Simulation summary

Q: What does PBE+D3(BJ) give for W2MoVS8 in Pmm2 (-3% biaxial strain in the (010) plane, other dimensions held)?
A: The DOS within ~0.4 eV of EF is 0.246 states/eV per atom, the strain energy per atom is 29.71 meV atom⁻¹ and the average in-plane stress (σxx + σyy)/2 (tensile > 0) is -9.623 GPa.

Q: What does DFT-PBEsol give for Pt2GeSi in Pm, monoclinic (at 6 gigapascals)?
A: The DOS within ~0.4 eV of EF is 0.248 states/eV per atom.

Q: What does LDA (VWN) give for Sn3ReS8 in P-6m2?
A: The DOS within ~0.4 eV of EF is 0.232 states/eV per atom.

Task: estimate the DFT-PBEsol result for Mo5WC6 in Amm2, orthorhombic (under uniaxial strain of -1.5% in the [001] direction).
Answer: DOS within ~0.4 eV of EF 0.209 states/eV per atom, strain energy per atom 4.198 meV atom⁻¹ and σ (uniaxial, tension positive) -8.852 GPa